Relaxed structures from a DFT study of Si on As's site in InAl3As4 (P-43m)

They can include metastable forms and reference structures, such as a clean host or a free molecule. Learned potentials proposed many of the starting structures, and made any amorphous part.

A periodic cell (Al18As23In6Si, charge -1), relaxed in r2SCAN:
48
Lattice="-5.7807 -5.7807 5.7807 -5.7807 5.7807 5.7807 -5.7807 0 -11.5614" pbc="T T T"
As -7.291 1.515 -7.295
Al -8.7 -2.917 -5.761
In -11.553 -0.018 -5.782
In -5.776 0.006 -5.804
Al -8.674 2.889 -5.791
In -11.492 -5.716 -5.727
Si -10.04 -4.258 -4.262
As -7.276 -1.493 -4.295
As -10.054 1.505 -4.279
Al -11.536 -2.916 -2.925
Al -5.799 -2.882 -2.888
Al -14.456 -0.003 -2.881
Al -8.67 -0.009 -2.895
Al -2.886 0.002 -2.897
Al -11.567 2.889 -2.899
Al -5.774 2.881 -2.908
As -7.287 -4.291 -1.507
As -10.07 -1.491 -1.501
As -4.272 -1.509 -1.508
As -13.067 1.516 -1.514
As -7.285 1.505 -1.51
As -10.047 4.261 -1.505
Al -8.667 -2.88 -0.019
In -11.578 0.006 0.004
In -5.776 0.001 -0.001
Al -8.681 2.878 0.003
As -10.042 -4.277 1.488
As -13.067 -1.518 1.51
As -7.288 -1.502 1.505
As -10.066 1.506 1.52
As -4.265 1.508 1.495
As -7.286 4.266 1.5
Al -5.786 -2.887 2.9
Al -14.49 0.014 2.856
Al -8.674 0.002 2.892
Al -2.875 -0.004 2.875
Al -5.773 2.886 2.887
As -7.281 -4.295 4.273
As -10.058 -1.511 4.27
As -4.258 -1.501 4.256
As -7.282 1.502 4.276
As -4.295 4.274 4.274
Al -8.655 -2.889 5.769
In -11.557 0.006 5.783
Al -8.667 2.889 5.787
As -7.295 -1.501 7.294
As -10.057 1.509 7.295
As -7.273 4.28 7.258

A periodic cell (Al18As23In6Si, charge +1, atomic moments summing to 1 μB), relaxed in r2SCAN with forces of up to 0.14 eV/Å left:
48
Lattice="-5.7807 -5.7807 5.7807 -5.7807 5.7807 5.7807 -5.7807 0 -11.5614" pbc="T T T"
As -7.283 -1.489 -10.038
As -7.327 1.495 -7.247
In -11.567 -5.741 -5.764
Al -8.626 -2.931 -5.835
In -5.771 -0.002 -5.788
Al -8.687 2.892 -5.76
As -7.286 -1.524 -4.289
As -10.056 1.49 -4.284
Si -10.005 -4.208 -4.225
Al -11.637 -2.937 -2.887
Al -8.676 -0.024 -2.906
Al -2.883 -0.013 -2.888
Al -11.532 2.891 -2.917
Al -5.773 2.872 -2.891
As -13.025 1.497 -1.556
As -7.288 -4.246 -1.519
As -15.824 -1.472 -1.485
As -10.067 -1.537 -1.536
As -4.275 -1.499 -1.503
As -7.298 1.498 -1.523
As -10.051 4.272 -1.507
Al -8.681 -2.884 -0.001
In -11.561 -0.014 -0.018
In -5.778 0.017 0.005
Al -8.66 2.876 0.002
As -10.043 -4.282 1.51
As -13.045 -1.523 1.495
As -7.293 -1.495 1.498
As -10.058 1.495 1.493
As -4.272 1.526 1.517
As -7.282 4.28 1.498
Al -5.792 -2.877 2.881
Al -14.402 -0.042 2.906
Al -8.672 0.006 2.885
Al -2.906 0.003 2.897
Al -11.543 2.898 2.878
Al -5.788 2.908 2.905
As -7.295 -4.257 4.273
As -10.061 -1.502 4.26
As -4.276 -1.521 4.273
As -7.283 1.505 4.278
Al -8.689 -2.876 5.776
In -11.553 -0.002 5.775
In -5.781 -0.016 5.777
Al -8.657 2.904 5.771
As -7.303 -1.505 7.278
As -10.057 1.533 7.281
Al -8.676 0.007 8.65

A periodic cell (Al18As23In6Si, charge +3), relaxed in r2SCAN:
48
Lattice="-5.7807 -5.7807 5.7807 -5.7807 5.7807 5.7807 -5.7807 0 -11.5614" pbc="T T T"
As -7.346 -1.526 -9.989
As -10.065 -1.572 -7.219
As -7.426 1.456 -7.198
In -5.666 0.134 -5.848
Al -8.789 2.868 -5.736
Al -8.555 -2.768 -5.647
As -7.104 -1.338 -4.335
As -10.132 1.488 -4.258
Si -9.507 -3.683 -3.451
Al -8.583 0.072 -2.992
Al -2.912 0.01 -2.911
Al -11.621 2.84 -2.873
Al -5.769 2.874 -2.905
Al -11.857 -2.89 -2.747
As -7.445 -4.159 -1.754
As -9.932 -1.608 -1.705
As -4.26 -1.528 -1.541
As -13.163 1.51 -1.49
As -7.264 1.51 -1.523
As -10.131 4.168 -1.442
In -11.639 -0.019 -0.085
Al -8.626 -2.844 0.027
In -5.752 -0.003 -0.048
Al -8.657 2.825 -0.003
As -13.072 -1.559 1.441
As -10.043 1.397 1.428
As -10 -4.209 1.485
As -7.231 -1.481 1.489
As -4.301 1.489 1.515
As -7.34 4.276 1.483
Al -11.486 2.929 2.747
Al -5.781 -2.887 2.898
Al -8.647 -0.021 2.873
Al -2.977 -0.031 2.926
Al -5.818 2.878 2.867
Al -14.396 -0.317 3.048
As -10.06 -1.509 4.232
As -7.336 -4.217 4.271
As -7.303 1.496 4.265
As -4.285 4.278 4.267
In -6.05 5.578 5.593
Al -8.735 -2.883 5.816
In -11.562 -0.088 5.769
In -5.799 -0.012 5.753
Al -8.684 2.875 5.758
As -10.124 1.521 7.236
As -7.323 -1.486 7.275
Al -8.743 0.024 8.643

A periodic cell (Al18As23In6Si, atomic moments summing to 0.5 μB), relaxed in r2SCAN with forces of up to 0.15 eV/Å left:
48
Lattice="-5.7807 -5.7807 5.7807 -5.7807 5.7807 5.7807 -5.7807 0 -11.5614" pbc="T T T"
As -7.284 -1.494 -10.027
As -7.309 1.514 -7.274
Al -8.686 -2.908 -5.807
In -11.561 -0.006 -5.778
In -5.761 0.009 -5.797
Al -8.673 2.89 -5.767
In -11.574 -5.745 -5.744
As -7.281 -1.503 -4.308
As -10.054 1.502 -4.277
Si -9.996 -4.227 -4.23
Al -11.618 -2.928 -2.94
Al -5.791 -2.883 -2.902
Al -14.452 0.025 -2.887
Al -8.666 -0.015 -2.908
Al -2.884 -0.002 -2.888
Al -11.539 2.887 -2.886
Al -5.771 2.874 -2.898
As -7.297 -4.283 -1.531
As -15.827 -1.469 -1.477
As -10.068 -1.529 -1.545
As -4.277 -1.504 -1.508
As -13.05 1.513 -1.524
As -7.288 1.5 -1.513
As -10.038 4.254 -1.491
Al -8.668 -2.887 -0.027
In -11.563 -0.016 -0.017
In -5.774 0.017 0.003
Al -8.668 2.873 0.012
As -10.034 -4.269 1.497
As -13.043 -1.529 1.502
As -7.294 -1.495 1.491
As -10.066 1.498 1.503
As -4.275 1.529 1.51
As -7.281 4.278 1.507
Al -5.789 -2.869 2.883
Al -14.47 -0.037 2.858
Al -8.675 0.008 2.887
Al -2.901 0.018 2.9
Al -5.785 2.911 2.912
As -7.288 -4.25 4.283
As -10.067 -1.496 4.266
As -4.279 -1.493 4.257
As -7.287 1.512 4.282
Al -8.688 -2.862 5.777
In -11.564 0.014 5.776
Al -8.666 2.904 5.786
As -7.319 -1.482 7.285
As -10.067 1.52 7.29

A periodic cell (Al18As23In6Si, charge +2, atomic moments summing to 1.5 μB), relaxed in r2SCAN with forces of up to 0.13 eV/Å left:
48
Lattice="-5.7807 -5.7807 5.7807 -5.7807 5.7807 5.7807 -5.7807 0 -11.5614" pbc="T T T"
As -7.285 -1.492 -10.045
As -7.318 1.489 -7.268
Al -8.63 -2.86 -5.863
In -11.55 -5.724 -5.756
In -5.771 0 -5.797
Al -8.69 2.891 -5.768
As -7.294 -1.525 -4.263
As -10.061 1.496 -4.284
Si -9.975 -4.213 -4.191
Al -11.654 -2.867 -2.871
Al -8.672 0.005 -2.897
Al -2.879 -0.024 -2.887
Al -11.534 2.896 -2.914
Al -5.767 2.865 -2.885
As -7.28 -4.26 -1.514
As -15.829 -1.479 -1.49
As -10.037 -1.537 -1.529
As -4.273 -1.504 -1.507
As -13.044 1.5 -1.537
As -7.286 1.503 -1.515
As -10.055 4.26 -1.495
Al -8.674 -2.91 0.006
In -11.574 -0.013 -0.012
In -5.782 -0.003 0.001
Al -8.648 2.877 0.003
As -10.047 -4.294 1.52
As -13.041 -1.536 1.494
As -7.293 -1.51 1.491
As -10.036 1.49 1.492
As -4.287 1.53 1.508
As -7.285 4.284 1.496
Al -5.798 -2.889 2.871
Al -14.39 -0.066 2.924
Al -8.666 -0.021 2.882
Al -2.909 0.011 2.874
Al -11.539 2.874 2.878
Al -5.801 2.909 2.899
As -7.295 -4.26 4.275
As -10.062 -1.506 4.26
As -4.297 -1.504 4.253
As -7.293 1.502 4.261
Al -8.695 -2.884 5.775
In -11.543 -0.012 5.785
In -5.788 0.001 5.772
Al -8.655 2.895 5.761
As -7.316 -1.489 7.267
As -10.057 1.537 7.276
Al -8.691 0.019 8.654

A periodic cell (Al36As47In12Si, charge -1), relaxed in r2SCAN:
96
Lattice="5.7807 11.5614 5.7807 5.7807 5.7807 -11.5614 -5.7807 11.5614 -5.7807" pbc="T T T"
Al -0.003 14.465 -14.453
As 1.513 15.828 -13.061
Al 2.906 8.671 -11.563
In 0.006 11.576 -11.562
Al 2.889 14.449 -11.561
Al -2.889 14.454 -11.553
In 0.002 17.357 -11.589
Al 2.894 20.238 -11.573
As -1.492 15.847 -10.066
As 4.282 15.839 -10.063
As 1.512 18.853 -10.058
As 4.281 21.622 -10.06
As 4.272 10.061 -10.047
As 1.516 13.073 -10.048
Al 2.904 5.769 -8.671
Al 5.808 8.641 -8.699
Al 0.009 8.673 -8.67
Al -2.888 11.55 -8.658
Al 2.886 11.553 -8.673
Al 0.002 14.451 -8.677
Al 5.782 14.452 -8.672
Al 2.892 17.338 -8.675
Al 5.788 20.238 -8.672
Al 2.893 23.121 -8.67
As 4.256 7.306 -7.291
As 1.497 10.066 -7.274
As 7.273 10.068 -7.274
As -1.51 13.087 -7.305
As 4.266 13.074 -7.292
As 1.505 15.84 -7.287
As 7.286 15.835 -7.284
As 4.273 18.856 -7.296
As 1.504 21.622 -7.282
As 7.287 21.622 -7.281
As 4.269 24.636 -7.29
In 0.002 5.796 -5.777
Al -2.891 8.684 -5.784
Al 2.885 8.67 -5.778
In -0.026 11.576 -5.78
In 5.785 11.576 -5.777
Al -2.919 14.422 -5.753
Al 2.888 14.453 -5.778
Al 8.681 14.459 -5.77
In 0.005 17.357 -5.778
In 5.788 17.355 -5.782
Al 2.897 20.237 -5.778
In -5.711 11.639 -5.713
As 1.514 7.293 -4.265
As -1.499 10.048 -4.27
As 4.276 10.06 -4.277
Si -4.255 13.087 -4.255
As 1.503 13.072 -4.269
As 7.291 13.076 -4.265
As -1.492 15.849 -4.291
As 4.281 15.842 -4.279
As 10.067 15.846 -4.293
As 7.297 18.85 -4.27
As 1.517 18.857 -4.272
As 4.286 21.623 -4.28
Al -0.001 2.89 -2.875
Al -2.888 5.78 -2.89
Al 2.889 5.773 -2.895
Al 0 8.669 -2.892
Al 5.783 8.672 -2.893
Al -2.924 11.577 -2.924
Al 2.886 11.557 -2.89
Al -0.012 14.458 -2.887
Al 5.784 14.457 -2.884
Al -2.886 17.324 -2.887
Al 2.892 17.34 -2.888
Al 0.011 20.24 -2.882
As 1.516 4.28 -1.51
As -1.505 7.288 -1.506
As 4.27 7.294 -1.516
As 1.501 10.058 -1.5
As -1.511 13.065 -1.511
As 4.267 13.076 -1.509
As 1.503 15.841 -1.501
As 7.283 15.841 -1.496
As -1.515 18.858 -1.516
As 4.272 18.855 -1.513
As 1.49 21.626 -1.497
In 0.002 5.768 0.001
Al 2.89 8.671 0.002
In -0.001 11.585 -0.002
In 5.781 11.574 0.005
Al 2.89 14.457 0.007
In -0.001 17.36 -0.002
As 1.511 7.283 1.511
As 4.279 10.055 1.503
As 1.517 13.067 1.516
As 7.292 13.069 1.515
As 4.282 15.842 1.504
As 1.51 18.854 1.509
Al 2.901 11.561 2.901
As 4.276 13.057 4.276

A periodic cell (Al36As47In12Si, atomic moments summing to 0.5 μB), relaxed in r2SCAN:
96
Lattice="5.7807 11.5614 5.7807 5.7807 5.7807 -11.5614 -5.7807 11.5614 -5.7807" pbc="T T T"
As 1.505 15.807 -13.063
As 4.256 24.617 -13.084
Al 2.888 14.431 -11.567
In -0.007 17.337 -11.593
Al 2.879 20.211 -11.587
In 5.769 5.838 -11.533
As 4.245 10.054 -10.075
As 1.507 13.061 -10.059
As -1.507 15.829 -10.081
As 4.278 15.825 -10.072
As 1.501 18.834 -10.071
As 4.265 21.605 -10.081
Al 5.717 8.603 -8.727
Al 2.868 11.543 -8.68
Al 5.774 14.437 -8.684
Al 0 14.451 -8.694
Al 2.885 17.323 -8.689
Al 8.66 17.324 -8.68
Al 5.767 20.222 -8.687
Al 2.881 23.1 -8.684
Al 8.659 23.103 -8.682
Al 5.777 26.002 -8.672
As 4.226 7.272 -7.29
As 1.484 10.046 -7.29
As 7.262 10.009 -7.332
As -1.502 13.07 -7.33
As 4.258 13.058 -7.307
As 1.499 15.833 -7.295
As 7.274 15.828 -7.291
As 4.256 18.843 -7.306
As 10.037 18.851 -7.302
As 1.49 21.608 -7.296
As 7.26 21.612 -7.296
As 4.253 24.621 -7.306
Al 2.867 8.662 -5.785
In 5.771 11.544 -5.812
In -0.029 11.562 -5.794
Al -2.917 14.412 -5.812
Al 2.878 14.439 -5.79
Al 8.663 14.443 -5.791
In -0.008 17.347 -5.789
In 5.768 17.346 -5.794
Al 2.881 20.225 -5.792
Al 8.646 20.228 -5.794
In 5.77 23.131 -5.789
As 1.501 7.275 -4.279
As -1.493 10.027 -4.28
As 4.271 10.044 -4.294
As 7.28 13.048 -4.29
As 1.498 13.053 -4.286
As -1.511 15.823 -4.304
As 4.268 15.828 -4.295
As 10.056 15.836 -4.28
As 1.505 18.849 -4.271
As 7.276 18.837 -4.28
As 4.27 21.608 -4.294
Si -4.22 13.081 -4.249
Al 2.885 5.762 -2.912
Al -0.001 8.648 -2.896
Al 5.776 8.656 -2.907
Al -2.911 11.53 -2.914
Al 2.879 11.54 -2.904
Al -0.016 14.437 -2.906
Al 5.763 14.433 -2.906
Al -2.903 17.31 -2.912
Al 2.881 17.322 -2.898
Al 8.644 17.316 -2.89
Al -0.012 20.235 -2.885
Al 5.769 20.222 -2.901
Al 2.891 23.111 -2.902
As 1.502 4.273 -1.532
As -1.519 7.271 -1.52
As 4.263 7.279 -1.528
As 1.499 10.039 -1.509
As -1.513 13.05 -1.521
As 4.255 13.056 -1.525
As 1.49 15.824 -1.515
As 7.258 15.814 -1.511
As 4.257 18.841 -1.522
As 1.501 21.636 -1.484
In -0.008 5.76 -0.017
Al 2.886 8.655 -0.009
In -0.002 11.562 -0.013
In 5.773 11.563 -0.012
Al 2.879 14.439 -0.012
Al 8.658 14.438 -0.007
In -0.009 17.338 -0.012
In 5.767 17.342 -0.007
Al 2.888 20.224 0.002
As 1.5 7.272 1.496
As 4.273 10.051 1.495
As 1.504 13.059 1.505
As 7.28 13.056 1.502
As 4.265 15.827 1.489
As 1.499 18.837 1.5
Al 5.774 14.448 2.878

A periodic cell (Al18As23In6Si, charge +1, net moment 2 μB), relaxed in HSE06 with forces of up to 0.12 eV/Å left:
48
Lattice="-5.7807 -5.7807 5.7807 -5.7807 5.7807 5.7807 -5.7807 0 -11.5614" pbc="T T T"
As -7.286 -1.49 -10.03
As -7.326 1.489 -7.247
Al -8.603 -2.919 -5.841
In -5.775 -0.003 -5.787
Al -8.685 2.886 -5.76
As -7.286 -1.519 -4.275
As -10.059 1.49 -4.286
Si -10.018 -4.202 -4.227
Al -11.646 -2.919 -2.873
Al -8.678 -0.011 -2.899
Al -2.884 -0.008 -2.886
Al -11.535 2.886 -2.914
Al -5.776 2.871 -2.887
As -13.024 1.489 -1.551
As -7.289 -4.241 -1.516
As -15.813 -1.479 -1.491
As -10.062 -1.532 -1.531
As -4.271 -1.496 -1.502
As -7.289 1.493 -1.512
As -10.058 4.279 -1.513
Al -8.686 -2.882 0.005
In -11.548 -0.009 -0.019
In -5.777 0.008 0.005
In -0.03 0.007 -0.015
Al -8.657 2.881 -0.004
As -10.049 -4.286 1.509
As -13.035 -1.524 1.482
As -7.293 -1.493 1.498
As -10.055 1.502 1.49
As -4.28 1.517 1.518
As -7.285 4.283 1.499
Al -5.789 -2.877 2.873
Al -14.375 -0.058 2.911
Al -8.672 0.011 2.884
Al -2.911 0.004 2.903
Al -11.536 2.9 2.881
Al -5.791 2.906 2.903
As -7.294 -4.244 4.275
As -10.058 -1.504 4.257
As -4.284 -1.527 4.281
As -7.283 1.506 4.279
Al -8.698 -2.876 5.782
In -11.552 -0.016 5.771
In -5.785 -0.01 5.777
Al -8.657 2.906 5.769
As -7.305 -1.502 7.274
As -10.062 1.528 7.27
Al -8.675 0.012 8.646

A periodic cell (Al18As23In6Si, charge -1), relaxed in HSE06:
48
Lattice="-5.7807 -5.7807 5.7807 -5.7807 5.7807 5.7807 -5.7807 0 -11.5614" pbc="T T T"
As -7.287 1.512 -7.289
Al -8.7 -2.917 -5.76
In -11.552 -0.021 -5.784
In -5.774 0.003 -5.806
Al -8.674 2.89 -5.79
In -11.491 -5.719 -5.729
Si -10.045 -4.262 -4.267
As -7.273 -1.487 -4.299
As -10.06 1.5 -4.284
Al -11.538 -2.916 -2.925
Al -5.8 -2.882 -2.888
Al -14.456 0 -2.88
Al -8.671 -0.007 -2.894
Al -2.886 0.004 -2.897
Al -11.568 2.889 -2.899
Al -5.776 2.881 -2.908
As -7.283 -4.294 -1.5
As -10.072 -1.489 -1.499
As -4.274 -1.507 -1.506
As -13.063 1.512 -1.507
As -7.281 1.501 -1.503
As -10.048 4.263 -1.503
Al -8.667 -2.879 -0.018
In -11.576 0.003 0.001
In -5.775 -0.002 -0.004
Al -8.681 2.879 0.005
As -10.048 -4.281 1.483
As -13.064 -1.512 1.507
As -7.284 -1.496 1.501
As -10.072 1.502 1.515
As -4.27 1.504 1.49
As -7.282 4.272 1.496
Al -5.788 -2.887 2.9
Al -14.49 0.017 2.856
Al -8.674 0.004 2.893
Al -2.875 -0.001 2.875
Al -5.774 2.886 2.887
As -7.278 -4.299 4.279
As -10.06 -1.508 4.272
As -4.26 -1.499 4.258
As -7.278 1.498 4.282
As -4.297 4.276 4.276
Al -8.655 -2.888 5.771
In -11.555 0.003 5.781
Al -8.667 2.89 5.788
As -7.291 -1.495 7.29
As -10.062 1.505 7.29
As -7.27 4.286 7.254

A periodic cell (Al18As23In6Si, net moment 1 μB), relaxed in HSE06:
48
Lattice="-5.7807 -5.7807 5.7807 -5.7807 5.7807 5.7807 -5.7807 0 -11.5614" pbc="T T T"
As -7.282 -1.501 -10.025
As -7.307 1.506 -7.269
Al -8.684 -2.912 -5.818
In -5.773 -0.01 -5.795
Al -8.662 2.885 -5.757
As -7.291 -1.516 -4.294
As -10.056 1.499 -4.28
Si -9.998 -4.233 -4.234
Al -11.615 -2.928 -2.932
Al -8.671 -0.015 -2.905
Al -2.882 -0.002 -2.885
Al -11.538 2.882 -2.883
Al -5.769 2.868 -2.893
As -7.3 -4.287 -1.525
As -15.806 -1.487 -1.49
As -10.064 -1.535 -1.541
As -4.279 -1.509 -1.513
As -13.048 1.505 -1.527
As -7.286 1.489 -1.511
As -10.038 4.249 -1.486
Al -8.675 -2.898 -0.019
In -11.562 -0.019 -0.017
In -5.774 0.004 -0.001
In -0.029 -0.009 -0.01
Al -8.663 2.868 0.011
As -10.045 -4.287 1.498
As -13.038 -1.528 1.509
As -7.298 -1.498 1.487
As -10.063 1.49 1.501
As -4.277 1.523 1.511
As -7.283 4.28 1.505
Al -5.785 -2.868 2.872
Al -14.47 -0.04 2.863
Al -8.67 0.005 2.889
Al -2.899 0.017 2.898
Al -11.572 2.884 2.88
Al -5.787 2.907 2.904
As -7.282 -4.244 4.28
As -10.062 -1.5 4.264
As -4.276 -1.498 4.251
As -7.281 1.507 4.282
Al -8.688 -2.869 5.78
In -11.563 0.004 5.77
In -5.776 -0.013 5.776
Al -8.663 2.902 5.778
As -7.31 -1.489 7.276
As -10.062 1.518 7.281
Al -8.664 0.023 8.66

A periodic cell (Al18As23In6Si, charge +3), relaxed in HSE06 with forces of up to 0.15 eV/Å left:
48
Lattice="-5.7807 -5.7807 5.7807 -5.7807 5.7807 5.7807 -5.7807 0 -11.5614" pbc="T T T"
As -7.352 -1.531 -9.981
As -10.056 -1.573 -7.211
As -7.436 1.447 -7.193
In -5.651 0.147 -5.852
Al -8.79 2.87 -5.734
Al -8.55 -2.766 -5.638
As -7.094 -1.33 -4.343
As -10.128 1.479 -4.262
Si -9.499 -3.664 -3.434
Al -8.577 0.071 -2.996
Al -2.914 0.013 -2.899
Al -11.618 2.832 -2.878
Al -5.772 2.873 -2.902
Al -11.865 -2.889 -2.73
As -7.441 -4.157 -1.756
As -9.929 -1.602 -1.711
As -4.266 -1.534 -1.54
As -13.169 1.518 -1.49
As -7.262 1.504 -1.522
As -10.136 4.162 -1.441
In -11.647 -0.013 -0.084
Al -8.632 -2.846 0.02
In -5.755 -0.01 -0.044
Al -8.654 2.825 -0.006
As -13.07 -1.557 1.442
As -10.044 1.398 1.42
As -9.991 -4.202 1.496
As -7.239 -1.49 1.489
As -4.309 1.493 1.51
As -7.349 4.276 1.492
Al -11.486 2.928 2.74
Al -5.776 -2.88 2.899
Al -8.646 -0.015 2.868
Al -2.989 -0.027 2.922
Al -5.818 2.881 2.867
Al -14.389 -0.319 3.061
As -10.053 -1.512 4.221
As -7.334 -4.207 4.267
As -7.304 1.501 4.263
In -6.072 5.553 5.57
Al -8.736 -2.883 5.815
In -11.552 -0.111 5.779
In -5.8 -0.011 5.751
Al -8.686 2.874 5.759
As -10.13 1.522 7.232
As -7.32 -1.49 7.276
Al -8.739 0.031 8.636
As -10.056 -1.502 10.039

A periodic cell (Al18As23In6Si, charge +2, net moment 3 μB), relaxed in HSE06:
48
Lattice="-5.7807 -5.7807 5.7807 -5.7807 5.7807 5.7807 -5.7807 0 -11.5614" pbc="T T T"
As -7.287 -1.489 -10.04
As -7.316 1.479 -7.258
Al -8.596 -2.817 -5.898
In -5.763 -0.001 -5.796
Al -8.694 2.889 -5.766
As -7.293 -1.523 -4.256
As -10.064 1.493 -4.287
Si -9.977 -4.204 -4.184
Al -8.67 0.022 -2.898
Al -2.883 -0.019 -2.884
Al -11.541 2.892 -2.919
Al -5.768 2.864 -2.881
Al -11.686 -2.823 -2.825
As -7.286 -4.259 -1.516
As -15.822 -1.486 -1.499
As -10.027 -1.531 -1.527
As -4.273 -1.503 -1.506
As -13.046 1.491 -1.539
As -7.28 1.499 -1.508
As -10.067 4.251 -1.493
Al -8.673 -2.906 0.019
In -11.572 -0.003 -0.011
In -5.782 -0.007 -0.004
In -0.016 0.004 -0.013
Al -8.646 2.874 0.004
As -10.052 -4.298 1.515
As -13.034 -1.536 1.48
As -7.289 -1.505 1.494
As -10.04 1.484 1.488
As -4.292 1.519 1.5
As -7.287 4.285 1.498
Al -5.796 -2.887 2.871
Al -8.662 -0.009 2.886
Al -2.91 0.019 2.872
Al -11.529 2.875 2.879
Al -5.8 2.898 2.892
Al -14.361 -0.105 2.954
As -7.287 -4.258 4.281
As -10.055 -1.509 4.256
As -4.304 -1.493 4.253
As -7.289 1.506 4.272
Al -8.696 -2.889 5.779
In -11.537 -0.035 5.783
In -5.79 0.011 5.772
Al -8.661 2.897 5.762
As -7.313 -1.483 7.262
As -10.07 1.531 7.266
Al -8.699 0.023 8.649

A periodic cell (Al18As23In6Si, charge +1, net moment 2 μB), relaxed in DD-RSH-CAM with forces of up to 0.11 eV/Å left:
48
Lattice="-5.7807 -5.7807 5.7807 -5.7807 5.7807 5.7807 -5.7807 0 -11.5614" pbc="T T T"
As -7.286 -1.49 -10.03
As -7.327 1.49 -7.247
Al -8.606 -2.92 -5.843
In -5.776 -0.004 -5.787
Al -8.685 2.887 -5.761
As -7.289 -1.522 -4.275
As -10.058 1.49 -4.286
Si -10.01 -4.197 -4.221
Al -11.647 -2.921 -2.875
Al -8.679 -0.013 -2.9
Al -2.883 -0.009 -2.886
Al -11.535 2.887 -2.914
Al -5.776 2.87 -2.888
As -13.024 1.49 -1.552
As -7.292 -4.239 -1.519
As -15.814 -1.479 -1.491
As -10.062 -1.535 -1.534
As -4.271 -1.497 -1.502
As -7.291 1.493 -1.513
As -10.056 4.276 -1.512
Al -8.686 -2.881 0.005
In -11.549 -0.01 -0.02
In -5.777 0.009 0.005
In -0.024 0.012 -0.009
Al -8.658 2.88 -0.003
As -10.048 -4.286 1.51
As -13.036 -1.525 1.484
As -7.294 -1.494 1.498
As -10.055 1.501 1.491
As -4.279 1.52 1.518
As -7.286 4.282 1.499
Al -5.79 -2.877 2.874
Al -14.378 -0.059 2.911
Al -8.672 0.011 2.885
Al -2.911 0.004 2.901
Al -11.536 2.9 2.88
Al -5.791 2.906 2.903
As -7.294 -4.245 4.275
As -10.058 -1.505 4.256
As -4.283 -1.526 4.278
As -7.283 1.506 4.279
Al -8.697 -2.876 5.781
In -11.552 -0.015 5.771
In -5.784 -0.012 5.777
Al -8.656 2.906 5.769
As -7.306 -1.503 7.274
As -10.061 1.531 7.271
Al -8.676 0.012 8.647

A periodic cell (Al18As23In6Si, charge -1), relaxed in DD-RSH-CAM:
48
Lattice="-5.7807 -5.7807 5.7807 -5.7807 5.7807 5.7807 -5.7807 0 -11.5614" pbc="T T T"
As -7.291 1.515 -7.295
Al -8.7 -2.917 -5.761
In -11.553 -0.018 -5.782
In -5.776 0.006 -5.804
Al -8.674 2.889 -5.791
In -11.492 -5.716 -5.727
Si -10.04 -4.258 -4.262
As -7.276 -1.493 -4.295
As -10.054 1.505 -4.279
Al -11.536 -2.916 -2.925
Al -5.799 -2.882 -2.888
Al -14.456 -0.003 -2.881
Al -8.67 -0.009 -2.895
Al -2.886 0.002 -2.897
Al -11.567 2.889 -2.899
Al -5.774 2.881 -2.908
As -7.287 -4.291 -1.507
As -10.07 -1.491 -1.501
As -4.272 -1.509 -1.508
As -13.067 1.516 -1.514
As -7.285 1.505 -1.51
As -10.047 4.261 -1.505
Al -8.667 -2.88 -0.019
In -11.578 0.006 0.004
In -5.776 0.001 -0.001
Al -8.681 2.878 0.003
As -10.042 -4.277 1.488
As -13.067 -1.518 1.51
As -7.288 -1.502 1.505
As -10.066 1.506 1.52
As -4.265 1.508 1.495
As -7.286 4.266 1.5
Al -5.786 -2.887 2.9
Al -14.49 0.014 2.856
Al -8.674 0.002 2.892
Al -2.875 -0.004 2.875
Al -5.773 2.886 2.887
As -7.281 -4.295 4.273
As -10.058 -1.511 4.27
As -4.258 -1.501 4.256
As -7.282 1.502 4.276
As -4.295 4.274 4.274
Al -8.655 -2.889 5.769
In -11.557 0.006 5.783
Al -8.667 2.889 5.787
As -7.295 -1.501 7.294
As -10.057 1.509 7.295
As -7.273 4.28 7.258

A periodic cell (Al18As23In6Si, net moment 1 μB), relaxed in DD-RSH-CAM:
48
Lattice="-5.7807 -5.7807 5.7807 -5.7807 5.7807 5.7807 -5.7807 0 -11.5614" pbc="T T T"
As -7.283 -1.502 -10.025
As -7.308 1.506 -7.269
Al -8.685 -2.912 -5.819
In -5.773 -0.01 -5.796
Al -8.662 2.885 -5.758
As -7.293 -1.517 -4.294
As -10.056 1.499 -4.279
Si -9.994 -4.229 -4.23
Al -11.616 -2.928 -2.932
Al -8.671 -0.015 -2.905
Al -2.881 -0.002 -2.884
Al -11.538 2.882 -2.883
Al -5.769 2.868 -2.893
As -7.302 -4.287 -1.527
As -15.806 -1.488 -1.491
As -10.064 -1.537 -1.543
As -4.278 -1.511 -1.514
As -13.049 1.505 -1.528
As -7.287 1.49 -1.511
As -10.037 4.247 -1.486
Al -8.675 -2.898 -0.02
In -11.562 -0.019 -0.017
In -5.773 0.003 -0.001
In -0.024 -0.005 -0.005
Al -8.663 2.868 0.011
As -10.044 -4.286 1.499
As -13.039 -1.529 1.51
As -7.299 -1.499 1.487
As -10.062 1.49 1.502
As -4.276 1.523 1.511
As -7.284 4.279 1.505
Al -5.785 -2.868 2.872
Al -14.471 -0.042 2.863
Al -8.67 0.005 2.889
Al -2.898 0.016 2.897
Al -11.573 2.884 2.879
Al -5.786 2.907 2.905
As -4.275 -1.499 4.25
As -7.282 -4.245 4.28
As -10.061 -1.501 4.263
As -7.281 1.507 4.282
Al -8.687 -2.869 5.779
In -11.564 0.004 5.769
In -5.775 -0.013 5.776
Al -8.663 2.902 5.778
As -7.312 -1.489 7.277
As -10.063 1.518 7.281
Al -8.665 0.022 8.66
